Simulation summary

Mg14MnCu (P-6m2) by r2SCAN meta-GGA → plasma frequency 5.15 eV, rms Fermi velocity 7.48 ×10⁵ m/s, resistivity times mean free path 15.0 ×10⁻¹⁶ Ω m², lowest plasma frequency 4.95 eV, highest plasma frequency 5.24 eV, resistivity times mean free path along best axis 14.5 ×10⁻¹⁶ Ω m²
La4C2S (R-3m) by r2SCAN+rVV10 → band centre from the Fermi level (filled shells, S 3p) -4.13 eV
Rb2NaMgF6 (Fm-3m) by r2SCAN meta-GGA → interband ε2 (0.5 eV) 2.7, interband ε2 (0.75 eV) 0.89, interband ε2 (1 eV) 0.32, interband ε2 (1.25 eV) 0.11, interband ε2 (1.5 eV) 0.63, interband ε2 (2 eV) 0.02
ordered Hg0.5Cd0.5S (P21/m) by r2SCAN+rVV10 → gap slope with pressure 27.1 meV/GPa, computed gap slope with log volume -0.43 eV, computed least direct gap slope with log volume -0.43 eV, hydrostatic bulk modulus 15.7 GPa
Y3RhIr2In2Ge (Amm2) by r2SCAN meta-GGA → resistivity times mean free path along worst axis 29.4 ×10⁻¹⁶ Ω m²
La4Ga2O (I4/mmm) by r2SCAN meta-GGA → mean Bader basin volume (La) 26.0 Å³, mean Bader basin volume (Ga) 38.7 Å³, mean Bader basin volume (O) 13.2 Å³
Ni3Ti3Te2O16 (Cm) by r2SCAN+U → mean Bader basin volume (Ni) 8.3 Å³, mean Bader basin volume (Ti) 6.9 Å³, mean Bader basin volume (Te) 8.6 Å³, mean Bader basin volume (O) 13.3 Å³
Nb2W (I4/mmm) by r2SCAN meta-GGA → absorption of a small sphere in water (400 to 700 nm) 11 μm²/μm³, absorption of a small sphere in water (700 to 1350 nm) 4.4 μm²/μm³
SrRuO3 (Cm) by r2SCAN meta-GGA (remark: elastically unstable) → elastic constant (C44) -18.6 GPa, elastic constant (C55) 26.1 GPa, elastic constant (C66) 42.9 GPa, elastic constant (C15) -10.6 GPa, elastic constant (C25) 7.5 GPa, elastic constant (C35) 7.2 GPa
HfZr2Au (P4/mmm) by r2SCAN meta-GGA → bulk modulus 119 GPa
Ba6Ti5OS15 (C2221) by r2SCAN meta-GGA → mean Bader basin volume (Ba) 26.1 Å³, mean Bader basin volume (Ti) 8.7 Å³, mean Bader basin volume (O) 14.7 Å³, mean Bader basin volume (S) 28.0 Å³
Zr4TiNi (P4/mcc) by r2SCAN meta-GGA → formation energy 0.0 eV/atom
CuCm2O4 (I4/mmm) by r2SCAN meta-GGA → net moment 0.00 μB per formula unit
Fe3Rh4Sn (P4/mmm) by r2SCAN meta-GGA → magnetisation 0.40 T, spin polarisation at Fermi level -38 %
Ba4GeSb4 (P42/nmc) by r2SCAN+rVV10 → electrons per atom (filled shells, Ba 5p) 6.0, band centre from the valence band top (filled shells, Ba 5p) -13.60 eV, electrons per atom (filled shells, Ge 4s) 1.4, band centre from the valence band top (filled shells, Ge 4s) -9.21 eV, electrons per atom (filled shells, Ge 4p) 2.8, electrons per atom (filled shells, Sb 5s) 1.7
Rh6ZnGa5 (Cmmm) by r2SCAN meta-GGA (remark: metallic, and in good metals electrons carry most of the heat) → bulk over shear modulus 2.28, longitudinal sound speed 5.63 km/s, transverse sound speed 2.96 km/s, mean sound speed 3.31 km/s, Debye temperature 414 K, minimum lattice thermal conductivity 1.1 W/(m K)
Mg4In4Sn (I4/mmm) by r2SCAN meta-GGA → states at Fermi level with spin-orbit coupling 0.37 per eV per atom
Na4TcN3 (Cc) by r2SCAN meta-GGA → electrons per atom (filled shells, Tc 4d) 4.9, band centre from the valence band top (filled shells, Tc 4d) -3.35 eV, electrons per atom (filled shells, N 2p) 4.2, band centre from the valence band top (filled shells, N 2p) -2.27 eV
CsAu2AsSe4 (I222) by HSE06 hybrid DFT → computed band gap 1.5 eV
batisite (Na2BaTi2Si4O14) (Ima2) by r2SCAN meta-GGA → electron density of states mass 14 m_e, effective density of conduction states at 300 K 1.4e+21 per cm³, distance to the next conduction band 0.00 eV, hole mass 2.3 m_e, hole density of states mass 2.5 m_e, effective density of valence states at 300 K 1e+20 per cm³
NaSrTiF6 (P212121) by r2SCAN+U → formation energy -3.7 eV/atom
NaGdFeH6 (F-43m) by r2SCAN meta-GGA → field gradient Vzz (Na) 0.00 ×10²¹ V/m², field gradient Vzz (Gd) 0.00 ×10²¹ V/m², field gradient Vzz (Fe) 0.00 ×10²¹ V/m², field gradient Vzz (H) 0.82 ×10²¹ V/m², field gradient's asymmetry (H) 0.39, quadrupole coupling size (H) 0.057 MHz
ordered Ba0.25Sr0.75F2 (Pm-3m) by r2SCAN meta-GGA → nearest neighbours (Sr–F) 2.53 Å, nearest neighbours (Ba–F) 2.63 Å
W5RuIr6 (Immm) by r2SCAN meta-GGA → interband ε2 (0.5 eV) 118, interband ε2 (0.75 eV) 73, interband ε2 (1 eV) 55, interband ε2 (1.25 eV) 44, interband ε2 (1.5 eV) 36, interband ε2 (2 eV) 33